(001) Au3CuIn surface in P2_1/c, 4.2 Å film; DFT (PBEsol); surface energy: 1.0 J/m2
Sc2Zr2O7 in C2/m, (010) surface, 8.9 Å film; r2SCAN meta-GGA; surface energy: 1.2 J/m2